Calculated properties

With r²SCAN, we obtain for ordered Cd₀.₂Zn₀.₈S (space group #160) (temperature: 300) a κ_L,c(300 K) from DFT (r2SCAN) + phonon BTE of 8.35 W/m·K and a lattice thermal conductivity enhancement on isotopic purification at 300 K (r2SCAN) of 5.4 %.